Calculated properties

| crystal | space group | theory | V/N [Å3/atom] |
|---|---|---|---|
| SrAu$_{6}$Sn$_{2}$ | P4/mmm, tetragonal | r²SCAN | 22 |
| Na$_{4}$Np$_{3}$TiS$_{8}$ | R-3m, rhombohedral | r²SCAN | 23 |
| MoPd5Au2 | I4/mmm | r²SCAN | 16 |
| CaRh$_{4}$Si$_{2}$ | P4$_{2}$/mnm, tetragonal | r²SCAN | 15 |